Computed values

[r²SCAN] Si (silicon), C–vacancy pair (CSi–VSi), q = -2 (remark: such values missed their lab check; the ground state's spin is unsure; one k-point can split like atoms by about 0.3 eV; the frozen core may make Si's shifts 10 to 20% too large): initial-state Si 2p core-level binding energy shift relative to pristine bulk for an atom 3.9 Å from the defect center (3rd highest value among 3 inequivalent site types at that distance) = -0.52 eV, silicon 2p initial-state chemical shift in binding energy, referenced to the perfect lattice, for the atom with the 2nd highest value among 3 distinct kinds lying 3.9 Å from the centre of the defect = -0.40 eV, initial-state Si 2p core-level binding-energy shift relative to the perfect crystal (single atom 3.9 Å from the defect center, highest value among 3 inequivalent sites at that distance) = -0.27 eV, initial-state chemical shift of the Si 2p binding energy with respect to the defect-free host, averaged over 2 atoms located 4.1 Å from the center of the defect = -0.68 eV, initial-state chemical shift of the Si 2p binding energy with respect to the defect-free host, averaged over 3 atoms located 4.6 Å from the center of the defect = -0.67 eV, initial-state ΔBE(Si 2p) vs. defect-free crystal (single atom at r = 5.0 Å from defect center) = -0.58 eV
[r²SCAN] 4H-silicon carbide, complex of an O dopant on a C site and a P dopant on a Si site (OC–PSi), 4H, q = +1, Si site (4 × C at 1.88–1.89 Å) + C site (4 × Si at 1.88–1.90 Å) (remark: such values missed their lab check): initial-state ΔEB(Si 2p), defective minus perfect crystal, for a single atom 2.3 Å from the defect centre (lower signed value of 2 site types there) = 1.17 eV, Si 2p BE(defective) − BE(pristine), initial state only, 2-atom mean for the higher-valued of 2 kinds of site at 2.3 Å from the defect centre = 1.26 eV, initial-state ΔEB(C 1s), defective minus perfect crystal, for a single atom 2.6 Å from the defect centre (lower signed value of 2 site types there) = 0.78 eV, C 1s BE(defective) − BE(pristine), initial state only, 2-atom mean for the higher-valued of 2 kinds of site at 2.6 Å from the defect centre = 0.85 eV, initial-state ΔBE(C 1s) vs. defect-free crystal (single atom at r = 2.9 Å from defect center) = 0.72 eV, initial-state ΔBE(C 1s) vs. defect-free crystal (single atom at r = 3.1 Å from defect center) = 0.66 eV